Calculated properties

[CHGNet 0.3.0+D3(BJ) (machine-learned potential)] urea (CH4N2O), external pressure of 6 GPa: lowest optical-branch frequency at the BZ center (negative for an imaginary mode) = -96.35 cm^-1
[HISS] NbCo2 (P63/mmc), +0.8% biaxial strain in the (0001) plane: total magnetic moment per atom = 1.54 μB/atom
[PBEsol+D3(BJ)] Au5FCl4 (I4/mmm) (remark: doubtful): mh* (harmonic average over directions) = 1.845 m_0
[HSE06 hybrid DFT] Sr4Zn (I4/mmm), +2.4% biaxial strain in the (100) plane: atomic volume = 47.6 Å³ per atom
[r2SCAN+D3(BJ)-ATM] Si2C3 (Imma) (remark: doubtful: the k-mesh, or the interpolation on it, may be too coarse): N(E) within ~0.2 eV of EF = 0.197 states/eV per atom
[HISS+SOC] Cd2HfZrN4 (P2/m), constrained to the Mg2HfZrN4 lattice (remark: doubtful): CBM effective mass = 0.86 m_0
[GGA-PBEsol] MgZn2Se2Te (P3m1): heat of formation = -0.70 eV atom⁻¹
[N12] Pb2SnMg2Se5 (I4mm): CBM effective mass = 0.14 m_0